Computed values

r2SCAN+rVV10 gives one vanadium atom on free-standing monolayer 1H-MoS2 with a vacancy of one molybdenum and three of its sulfur neighbours (cut from the upper face) (at the top of the penetration barrier) (remark: the top is a crossing of two electronic states) an energy cost of deforming the sheet of 0.99 eV.
r2SCAN+rVV10 gives single Ti adatom on a free-standing pristine 1T-TiS2 monolayer (at the top of the penetration barrier) an energy cost of deforming the sheet of 4.27 eV.
r2SCAN+rVV10 predicts that single Pt adatom on a free-standing pristine 1T-ZrS2 monolayer (at the top of the penetration barrier) has an energy cost of deforming the sheet of 2.68 eV.
r2SCAN+rVV10 predicts that one Ag atom on free-standing monolayer 1H-MoS2 with a 21.8° tilt boundary of pentagons and heptagons, with S-S bonds (at the transition state for passing through) (remark: the path didn't fully converge) has an energy cost of deforming the sheet of 2.33 eV.
r2SCAN+rVV10 gives one Ar atom on free-standing graphene with a 21.8° tilt boundary of pentagons and heptagons (at the top of the permeation barrier) (remark: bonds of the sheet break open) a substrate deformation energy of 9.14 eV and a net spin magnetisation of 0.00 μB.
r2SCAN+rVV10 gives single Mo atom on free-standing pristine h-BN monolayer (at the top of the penetration barrier) an energy cost of deforming the sheet of 11.97 eV.
r2SCAN+rVV10 gives one Hf atom on free-standing monolayer 1T-PtS2 with two S vacancies, one in each face and as close as they can be (at the transition state for passing through) an energy cost of deforming the sheet of 5.23 eV.
rev-vdW-DF2 predicts that one Sr atom on free-standing monolayer 1H-TaS2 with two S vacancies, one in each face and as close as they can be (at the transition state for passing through) has an energy cost of deforming the sheet of 3.35 eV.
r2SCAN+rVV10 predicts that an isolated Au adatom on free-standing 1H-phase monolayer MoS2 with one S vacancy in the top surface, strained biaxially by +4% (tensile) (at the top of the penetration barrier) has an energy cost of deforming the sheet of 2.81 eV.
r2SCAN+rVV10 predicts that single K atom on freestanding h-BN monolayer with a 21.8° tilt grain boundary of pentagon-heptagon (5-7) pairs containing B-B bonds (at the top of the penetration barrier) has an energy cost of deforming the sheet of 8.94 eV.
r2SCAN+rVV10 gives an isolated Pd adatom on free-standing 1H-phase monolayer MoS2 with one S vacancy in the top surface, strained biaxially by +4% (tensile) (at the top of the penetration barrier) an energy cost of deforming the sheet of 3.34 eV.
r2SCAN+rVV10 predicts that Sr adatom on a free-standing graphene sheet with a C monovacancy edged by 3 N dopants, one on each rim site (at the top of the penetration barrier) has an energy cost of deforming the sheet of 6.98 eV.
r2SCAN+rVV10 predicts that Ru on free-standing pristine 1L 1H-WSe2 under +6% biaxial strain (tensile) (at the top of the penetration barrier) has an energy cost of deforming the sheet of 1.17 eV.
r2SCAN+rVV10 predicts that a lone Hf atom on free-standing graphene with a triangular tetravacancy (central C and its three neighbours missing) singly H-terminated at its 6 rim sites (at the top of the penetration barrier) has an energy cost of deforming the sheet of 1.65 eV.
r2SCAN+rVV10 predicts that one Ta atom on free-standing monolayer InSe with one Se vacancy in the upper face (at the transition state for passing through) has an energy cost of deforming the sheet of 3.18 eV.
r2SCAN+rVV10 predicts that one Mn atom on a free-standing octahedral (1T) PtS2 monolayer missing one S atom from its upper face (at the top of the penetration barrier) has an energy cost of deforming the sheet of 4.40 eV.